Calculations on the band of the bend of CH bonded to two C and Ru (the 6th highest in wavenumber of 6 such; 2 modes per cell) at the reacting site before the step C5H5* + H* → CpH (earlier: CpH dissociates at a bond to H) on clean Ru(0001) surface (1.0 nm² cell) with r²SCAN+rVV10 yield a proportion of the band due to the named motion of 78 %.
Calculations on the band of the rock of NH2 bonded to Si (the higher in wavenumber of 2 such; one mode per cell) at the reacting site after the step Ru(dmbd)(CO)3 → Ru(dmbd)(CO)2* + CO (dmbd = 2,3-dimethylbutadiene) on β-Si3N4(0001) with NH2 and NH coverages of 6.0 and 6.0 nm⁻² (1.5 nm² cell) with r²SCAN+rVV10 (remark: the product may have lower forms; less sure, as it couples to atoms that were held) yield a proportion of the band due to the named motion of 70 %.
With r²SCAN+rVV10, we obtain for the band of the skeletal bend at C bonded to three C and Ru (mixed with the rock of CH3 bonded to C; the higher in wavenumber of 2 such; one mode per cell) at the reacting site after the step Ru(dmbd)(CO)3 → Ru(dmbd)(CO)2* + CO* (dmbd = 2,3-dimethylbutadiene) on clean Al(111) surface (1.1 nm² cell) (remark: the product may have lower forms) a proportion of the band due to the named motion of 57 %.
With r²SCAN+rVV10, we obtain for the band of the rock of CH3 bonded to C (mixed with the C-C stretch of CH3 bonded to C; one mode per cell) at the reacting site after the step EtSH → SEt* + H* (EtSH dissociates at a bond to H) on clean Co(0001) surface (0.8 nm² cell) (remark: the product may have lower forms) a proportion of the band due to the named motion of 49 %.
Calculations on the band of the antisymmetric La-O stretch of OH bonded to three La (mixed with the bend of OH bonded to three La; one mode per cell) at the reacting site before the step O-H* + SiMe3(NMe2) → O-SiMe3* + HNMe2 on La2O3(0001) (hexagonal, hydroxylated, 10.0 OH/nm²) (1.2 nm² cell) with r²SCAN+rVV10 (remark: one of several forms of this termination; less sure, as it couples to atoms that were held) yield a proportion of the band due to the named motion of 68 %.
Calculations on the band of the skeletal bend at N bonded to two C and Mo (mixed with the skeletal bend at Mo bonded to three N and O; torsion of CH3 bonded to N; one mode per cell) at the reacting site after the step O-H* + Mo(NMe2)4 → O-Mo(NMe2)3* + HNMe2 on α-cristobalite SiO2(101) with 4.9 single silanols per nm² (1.6 nm² cell) with r²SCAN+rVV10 (remark: the product may have lower forms; less sure, as it couples to atoms that were held) yield a proportion of the band due to the named motion of 33 %.
Calculations on the band of the skeletal bend at CH bonded to two C and O (mixed with the rock of CH3 bonded to C; one mode per cell) at the reacting site after the step AlMe2(OiPr) → AlMe(OiPr)* + Me* on clean Mo(110) surface (1.1 nm² cell) with r²SCAN+rVV10 (remark: the product may have lower forms) yield a proportion of the band due to the named motion of 41 %.
Calculations on the band of the bend of OH bonded to two Hf (mixed with the antisymmetric Hf-O stretch of OH bonded to two Hf; the 5th highest in wavenumber of 5 such; one mode per cell) at the reacting site before the step O-HfCl3* + H2O → O-HfCl2(OH)* + HCl (earlier: HfCl4 binds at O-H and loses Cl as HCl) on a-HfO2 surface at a coverage of 6.7 OH/nm² (1.2 nm² cell) with r²SCAN+rVV10 (remark: one small patch, and a learned potential made the glass) yield a proportion of the band due to the named motion of 73 %.
Calculations on the band of the skeletal bend at C bonded to three C and Pt (mixed with the Pt-C stretch of CH bonded to two C, Ir and Pt; the lower in wavenumber of 2 such; one mode per cell) at the reacting site after the step Pt(MeCp)Me3 → C9H15Pt* + H* (Pt(MeCp)Me3 dissociates at a C-H bond of the ring's methyl) on Ir(111) with 0.25 ML of O in fcc hollows, (2×2) (1.0 nm² cell) with r²SCAN+rVV10 (remark: the product may have lower forms) yield a proportion of the band due to the named motion of 19 %.
Calculations on the band of the antisymmetric deformation of CH3 bonded to Al and Rh (mixed with the antisymmetric deformation of CH3 bonded to Al; the higher in wavenumber of 2 such; one mode per cell) at the reacting site before the step Cl* + AlMe2* → AlMe2Cl (earlier: AlMe2Cl monomer dissociates at its bond to Cl) on clean Rh(111) surface (1.0 nm² cell) with r²SCAN+rVV10 yield a proportion of the band due to the named motion of 55 %.
With r²SCAN+rVV10, we obtain for the band of the bend of OH bonded to Hf and Zr (mixed with the Hf-O stretch of OH bonded to Hf and Zr; the lower in wavenumber of 2 such; one mode per cell) at the reacting site after the step O-H* + HfCl4 → O-HfCl3* + HCl on hydroxylated (-111) surface of monoclinic ZrO2 with 4.5 bridging OH groups per nm² (1.3 nm² cell) (remark: the product may have lower forms) a proportion of the band due to the named motion of 42 %.
Calculations on the band of the skeletal bend at N bonded to two C and Si (mixed with the skeletal bend at SiH2 bonded to N and O; N-Si stretch of SiH2 bonded to N and O; the 2nd highest in wavenumber of 3 such; one mode per cell) at the reacting site before the step O-SiH2(NEt2)* + H2O → O-SiH2(OH)* + HNEt2 (earlier: SiH2(NEt2)2 binds at O-H and loses NEt2 as HNEt2) on a-InGaZnO4 surface at a coverage of 6.9 OH/nm² (1.2 nm² cell) with r²SCAN+rVV10 (remark: one small patch, and a learned potential made the glass) yield a proportion of the band due to the named motion of 21 %.
Calculations on the band of the wag of CH2 bonded to C and Ru (2 modes per cell) at the reacting site after the step Ru(dmbd)(CO)3 → Ru(dmbd)(CO)2* + CO* (dmbd = 2,3-dimethylbutadiene) on clean W(110) surface (1.1 nm² cell) with r²SCAN+rVV10 (remark: the product may have lower forms) yield a proportion of the band due to the named motion of 73 %.
Calculations on the band of the bend of GeH bonded to three Si (2 modes per cell) at the reacting site after the step O-H* + MoO2Cl2 → O-MoO2Cl* + HCl on Si0.5Ge0.5(100) with each dimer bearing OH at its Si end and H at its Ge end, on alternating sides from dimer to dimer along the row (1.2 nm² cell) with r²SCAN+rVV10 (remark: one random arrangement of the alloy; the product may have lower forms) yield a proportion of the band due to the named motion of 70 %.
Calculations on the band of the rock of SH2 bonded to Zn (mixed with the wag of SH2 bonded to Zn; the higher in wavenumber of 2 such; one mode per cell) at the reacting site before the step S-H* + HfCl4 → S-HfCl3* + HCl on sphalerite-type ZnS(110) with a 2:1 mix of molecular and dissociated (SH + H) H2S, totaling one molecule per surface Zn (1.2 nm² cell) with r²SCAN+rVV10 yield a proportion of the band due to the named motion of 60 %.
Calculations on the band of the rock of GeH3 bonded to Sn (2 modes per cell) at the reacting site after the step Ge2H6(g) → GeH3* + GeH3* (at the two atoms of one dimer (bare Si and bare Sn)) on otherwise H-terminated Si(001)-2×1 (2.4 nm² cell) with r²SCAN+rVV10 (remark: the product may have lower forms) yield a proportion of the band due to the named motion of 77 %.
Calculations on the band of the rock of CH3 bonded to Si (mixed with the antisymmetric Si-C stretch of CH3 bonded to Si; the 2nd highest in wavenumber of 3 such; 2 modes per cell) at the reacting site after the step SiMe3(NMe2) → SiMe3* + NMe2* on bare GaAs(110) surface (1.4 nm² cell) with r²SCAN+rVV10 (remark: the product may have lower forms) yield a proportion of the band due to the named motion of 45 %.
Calculations on the band of the bend of OH bonded to Al (mixed with the Al-O stretch of OH bonded to Al; 4 modes per cell) at the reacting site before the step O-H* + MoO2Cl2 → O-MoO2Cl* + HCl on AlN(10-10) surface with each top-layer Al capped by one OH and each top-layer N by one H (0.9 nm² cell) with r²SCAN+rVV10 yield a proportion of the band due to the named motion of 62 %.
With r²SCAN+rVV10, we obtain for the band of the skeletal bend at CH bonded to two C and Ru (mixed with the antisymmetric Ru-C stretch of CH bonded to two C and Ru; 2 modes per cell) at the reacting site after the step RuCp2 → Ru(C5H5)* + C5H5* on bare Cu(111) (0.9 nm² cell) (remark: the product may have lower forms) a proportion of the band due to the named motion of 66 %.